DFT-r2SCAN predicts that V4Mn3AgO12 in C2/m has a magnetic moment of 0.9 μB/atom.

DFT-PBE predicts that Fe6CoPt in P4/mmm (ε = -3.6% along [110], all other strain components zero) has a magnetic moment of 2.3 μB/atom.

PBE+U predicts that YSe2VO8 in Aem2 has a magnetic moment of 0.0 μB/atom.

AM05 predicts that CoCu3 in Cmmm (+3% (001) biaxial strain) has a magnetic moment of 0.4 μB/atom.

DFT-PBEsol predicts that Co3Al2GeO8 in Imm2 (-2.25% uniaxial strain along [100], other dimensions held) has a magnetic moment of 0.1 μB/atom.

optB88-vdW predicts that Sr2IrPdO6 in I4/m (on the lattice of Sr2IrNiO6) has a magnetic moment of 0.2 μB/atom.

vdW-DF-C09 gives potassium trifluoronickelate in I4/mcm (remark: not the ground state) a magnetic moment of 0.4 μB/atom.

DFT (LDA) predicts that CuCl2 in P-3m1 has a magnetic moment of 0.3 μB/atom.

DFT-PBE gives MnFePd3Ni3 in Amm2 a magnetic moment of 1.2 μB/atom.

DFT-PBE gives LaNiGa in P21/c a magnetic moment of 0.0 μB/atom.

PBE+U predicts that Cs2FeS2O8 in R-3m has a magnetic moment of 0.0 μB/atom.

DFT (LDA) predicts that VZr3SSe7 in P3m1 (on the lattice of HfZr3SSe7) has a magnetic moment of 0.1 μB/atom.

DFT-PBE predicts that MnCoPd3Ni3 in P-4m2 (+1% biaxial strain in (001), no Poisson relaxation) has a magnetic moment of 1.1 μB/atom.

DFT-PBEsol gives DyFeCo4 in P-6m2 (-1% (0001) biaxial strain) a magnetic moment of 2.1 μB/atom.

DFT-PBEsol predicts that SmLaSb2Te2 in P4mm (+1.5% biaxial strain in (100), no Poisson relaxation) has a magnetic moment of 0.9 μB/atom.

HSEsol predicts that NbMoO5 in Amm2 has a magnetic moment of 0.1 μB/atom.